a-InGaZnO$_4$ model prepared by cooling at 3 K/ps, O atom (neighbours Ga at 1.82 Å (which has 4 O), Zn at 1.94 Å (4 O), In at 2.07 Å (5 O)), melt-quench model no. 6, without defects, 1 eV smearing, energy calibration from the experimental ZnO peak position by r2SCAN with a full core hole (remark: not checked against measurements; a learned potential made the glass) -> O K-edge absorption cross section at the 1st of 3 peaks 0.99 Mb, oxygen K-edge photoabsorption cross section at peak 2 of 3 0.86 Mb, oxygen K-edge X-ray absorption cross section at peak 3 of 3 0.39 Mb
amorphous Ga-Zn oxide (Ga:Zn = 1:1), O atom (neighbours Ga at 1.83 Å (which has 4 O), Zn at 1.89 Å (4 O), Zn at 1.90 Å (4 O)), defect-free, quenched sample 3, 1 eV broadening, energy scale calibrated to ZnO's measured peak by LAK with a full core hole on r2SCAN geometries (remark: not checked against measurements; a learned potential made the glass) -> O K-edge absorption cross section at the 1st of 2 peaks 1.10 Mb, oxygen K-edge photoabsorption cross section at peak 2 of 2 0.45 Mb
a-InGaO (In:Ga = 1:1), O atom (neighbours Ga at 1.83 Å (which has 4 O), In at 2.03 Å (5 O), In at 2.24 Å (6 O)), melt-quench model no. 5, without defects, 1 eV smearing, energy calibration from the experimental ZnO peak position by r2SCAN with half a core hole (remark: not checked against measurements; a learned potential made the glass) -> O K-edge absorption cross section at the 1st of 3 peaks 1.16 Mb, oxygen K-edge photoabsorption cross section at peak 2 of 3 0.64 Mb, oxygen K-edge X-ray absorption cross section at peak 3 of 3 0.44 Mb
a-GaZnO (Ga:Zn = 2:1), O atom (neighbours Ga at 1.86 Å (which has 5 O), Ga at 1.87 Å (4 O), Ga at 1.94 Å (4 O)), melt-quench model no. 3, without defects, 1 eV smearing, energy calibration from the experimental ZnO peak position by r2SCAN with half a core hole (remark: not checked against measurements; a learned potential made the glass) -> O K-edge absorption cross section at the 1st of 3 peaks 1.13 Mb, oxygen K-edge photoabsorption cross section at peak 2 of 3 1.24 Mb, oxygen K-edge X-ray absorption cross section at peak 3 of 3 0.56 Mb
a-InGaO (In:Ga = 1:2), O atom (neighbours Ga at 1.84 Å (which has 4 O), In at 2.07 Å (5 O), In at 2.16 Å (6 O)), melt-quench model no. 7, without defects, 1 eV smearing, energy calibration from the experimental ZnO peak position by r2SCAN with half a core hole (remark: not checked against measurements; a learned potential made the glass) -> O K-edge absorption cross section at the 1st of 3 peaks 1.01 Mb, oxygen K-edge photoabsorption cross section at peak 2 of 3 1.06 Mb, oxygen K-edge X-ray absorption cross section at peak 3 of 3 0.89 Mb
In-Ga-Zn oxide (amorphous, 3:2:1 metal atomic ratio), mean spectrum of 64 random O atoms, pristine, broadened by 1 eV, energies aligned to the experimental peak of ZnO by r2SCAN with a full core hole (remark: not checked against measurements; a learned potential made the glass) -> O K-edge peak absorption cross section (single peak) 0.90 Mb
amorphous In-Ga-Zn oxide (In:Ga:Zn = 4:1:1), O atom (neighbours Ga at 1.88 Å (which has 4 O), Ga at 1.96 Å (4 O), Zn at 2.15 Å (3 O), In at 2.16 Å (5 O); 2.33 Å from the defect) at an O vacancy (charge 0; the missing O was bonded to 2 In, 1 Ga and 1 Zn; nearest metals Zn at 1.7 Å, Ga at 2.0 Å, In at 2.4 Å, In at 2.6 Å and Ga at 3.2 Å), 1 eV broadening, energy scale calibrated to ZnO's measured peak by r2SCAN with half a core hole (remark: not checked against measurements; a learned potential made the glass) -> O K-edge absorption cross section at the 1st of 2 peaks 1.20 Mb, oxygen K-edge photoabsorption cross section at peak 2 of 2 1.31 Mb
In-Ga-Zn oxide (amorphous, 2:1:3 metal atomic ratio), O atom (neighbours Zn at 1.97 Å (which has 4 O), In at 2.14 Å (5 O), Zn at 2.20 Å (4 O), In at 2.29 Å (6 O)), melt-quench model no. 4, without defects, 1 eV smearing, energy calibration from the experimental ZnO peak position by r2SCAN with a full core hole (remark: not checked against measurements; a learned potential made the glass) -> O K-edge absorption cross section at the 1st of 3 peaks 0.74 Mb, oxygen K-edge photoabsorption cross section at peak 2 of 3 0.74 Mb, oxygen K-edge X-ray absorption cross section at peak 3 of 3 0.91 Mb
In-Ga-Zn oxide (amorphous, 1:4:1 metal atomic ratio), O atom (neighbours Ga at 1.87 Å (which has 4 O), Zn at 1.89 Å (4 O), Ga at 1.90 Å (5 O)), melt-quench model no. 5, without defects, 1 eV smearing, energy calibration from the experimental ZnO peak position by r2SCAN with a full core hole (remark: not checked against measurements; a learned potential made the glass) -> O K-edge absorption cross section at the 1st of 2 peaks 1.42 Mb, oxygen K-edge photoabsorption cross section at peak 2 of 2 0.44 Mb